With DFT-LDA, we obtain for the (010) facet of MgCdZn2S4 [Cm, no. 8] (9.8 Å film) (remark: doubtful: it includes the strain energy of another functional's geometry) a surface energy of 0.6 J/m².

With DFT-LDA, we obtain for the (0001) facet of omega-phase Zr (14.5 Å film) (remark: doubtful: it includes the strain energy of another functional's geometry) a surface energy of 2.2 J/m². Experimentally, Zr (α (hcp), P63/mmc) has a mean surface energy of 1.9 J/m².

Calculations on the (11-20) facet of HgSnN2 [R3m, no. 160] (5.4 Å film) with MACE-MPA-0 (machine-learned potential) yield a surface energy of 0.7 J/m².

Calculations on the (010) facet of TiPtSi [Pnma, no. 62] (7.6 Å film) with r2SCAN+SOC (remark: doubtful: it includes the strain energy of another functional's geometry) yield a surface energy of 2.4 J/m².

Calculations on the (100) surface of LuInO3 [C2/m] (11.7 Å film) with MACE-MPA-0 (machine-learned potential) yield a surface energy of 0.9 J/m².

With MACE-MPA-0 (machine-learned potential), we obtain for the (100) facet of BaAl4 [I4/mmm, no. 139] (18.1 Å film) a surface energy of 0.7 J/m².

Calculations on the (100) facet of InGa2PAs2 [Imm2, no. 44] (8.1 Å film) with GGA-PBE (remark: doubtful: it includes the strain energy of another functional's geometry) yield a surface energy of 0.5 J/m².

Calculations on the (0001) facet of quartz (SiO2) [P3_221, no. 154] (5.5 Å film) with r2SCAN meta-GGA yield a surface energy of 2.6 J/m². Experimentally, SiO2 (quartz, P3121) has a mean surface energy of 0.78 J/m² (powder).

With GGA-PBE, we obtain for the (110) facet of CoRu [P4/mmm, no. 123] (10.8 Å film) (remark: doubtful: it includes the strain energy of another functional's geometry) a surface energy of 2.9 J/m².

With GGA-PBEsol, we obtain for the (001) facet of ordered TiGe0.5Si1.5 [P2/c, no. 13] (8.6 Å film) a surface energy of 2.0 J/m².

Calculations on the (001) facet of ReSTe [F-43m, no. 216] (5.1 Å film) with BLYP (remark: doubtful: it includes the strain energy of another functional's geometry) yield a surface energy of 0.3 J/m².

Calculations on the (110) facet of body-centered cubic K (14.8 Å film) with GGA-PBE yield a surface energy of 0.1 J/m². As measured, K (bcc, Im-3m) has a mean surface energy of 0.149 J/m².

Calculations on the (100) facet of CaNi2P2 [I4/mmm, no. 139] (7.7 Å film) with PET-OMAD-S (machine-learned potential) yield a surface energy of 1.3 J/m².

With GGA-PBEsol, we obtain for the (100) facet of Ba-122 (BaFe2As2) (11.7 Å film) (remark: doubtful) a surface energy of 1.5 J/m².

Calculations on the (101) surface of Ni2B [I4/mcm] (4.8 Å film) with PET-OMat-S (machine-learned potential) yield a surface energy of 2.3 J/m².

With GGA-PBE, we obtain for the (001) surface of β-ZrSi [Cmcm] (13.2 Å film) a surface energy of 1.8 J/m².

With Stillinger-Weber (force field), we obtain for the (11-20) facet of HgZnSeTe [P3m1, no. 156] (6.5 Å film) a surface energy of 0.6 J/m².

With PET-OMat-S (machine-learned potential), we obtain for the (100) facet of Nb4V2C3N3 [C2/m, no. 12] (9.1 Å film) a surface energy of 2.1 J/m².

With DFT-LDA, we obtain for the (10-10) surface of Pb2SnSeTe2 [P-3m1] (11.8 Å film) a surface energy of 0.5 J/m².

Calculations on the (001) facet of CoFe [Imma, no. 74] (11.9 Å film) with PET-OMat-S (machine-learned potential) yield a surface energy of 2.3 J/m².

With vdW-DF-cx, we obtain for the (010) facet of TiPdSi2 [P2_1/m, no. 11] (5.3 Å film) (remark: doubtful: it includes the strain energy of another functional's geometry) a surface energy of 1.8 J/m².

With DFT-LDA, we obtain for the (110) facet of ordered MgS0.5Se0.5 [P4/mmm, no. 123] (8.0 Å film) (remark: doubtful: it includes the strain energy of another functional's geometry) a surface energy of 0.6 J/m².

With GGA-PBE, we obtain for the (10-10) facet of ordered Mg0.5Cd0.5Se [P6_3mc, no. 186] (3.7 Å film) a surface energy of 0.3 J/m².

With PBE+D3(BJ), we obtain for the (100) facet of CsNa2BO3 [Pmmn, no. 59] (11.7 Å film) (remark: doubtful: it includes the strain energy of another functional's geometry) a surface energy of 0.8 J/m².

Calculations on the (001) facet of C49 HfSi2 [Cmcm, no. 63] (3.6 Å film) with GGA-PBEsol yield a surface energy of 1.8 J/m².

With PET-OMAD-S (machine-learned potential), we obtain for the (010) facet of PtPdSi2 [Pmc2_1, no. 26] (18.2 Å film) a surface energy of 2.1 J/m².

With GGA-PBEsol, we obtain for the (001) surface of Sc2InN3 [Immm] (4.8 Å film) a surface energy of 3.1 J/m².

With SevenNet-l3i5 (machine-learned potential), we obtain for the (11-20) facet of rhombohedral Al4C3 (5.0 Å film) a surface energy of 1.8 J/m².

Calculations on the (11-20) facet of In3Al2PAs4 [R3m, no. 160] (6.3 Å film) with SCAN (remark: doubtful: it includes the strain energy of another functional's geometry) yield a surface energy of 0.7 J/m².

With PET-MAD-S 1.6 (machine-learned potential), we obtain for the (001) surface of Ta2NbGe6 [C222] (6.7 Å film) a surface energy of 1.7 J/m².

With PET-OMat-S (machine-learned potential), we obtain for the (100) surface of orthorhombic TiNiSi [Pnma] (9.2 Å film) a surface energy of 2.5 J/m².

Calculations on the (111) surface of L12 MnNi3 [Pm-3m] (6.2 Å film) with RPBE (remark: doubtful: it includes the strain energy of another functional's geometry) yield a surface energy of 1.8 J/m².